## Mo2KSe4 (space group Pmm2)
DFT (r2SCAN) results
average volume per atom: 24 A^3/atom

## Co2FeTa (space group Fm-3m)
DFT (r2SCAN) results
ρ: 11.35 g/cc
signed distance to the hull of all other phases (positive above): 58 meV atom⁻¹
atomisation energy per atom: 5.67 eV/atom
DOS(EF): 0.46 per eV per atom